DFT results

InGaS2 (space group R3m), sheet, 3 layers | LDA (remark: doubtful) | electron affinity 5.40 eV
NbMoReS6, neutral missing S atom (next to 2 Mo and 1 Nb) in a sheet, simulation box of 27 atoms | PBE | electron affinity 4.80 eV